Calculated properties

[r²SCAN+rVV10 with HSE06 band edges] film of NiSi (001) (Pnma) on BaMg2P2 (10-11) (P-3m1) (remark: this method failed a lab check: a barrier's change between two metals on one substrate): Schottky barrier height for electrons = 0.09 eV, Schottky barrier height for holes = 1.67 eV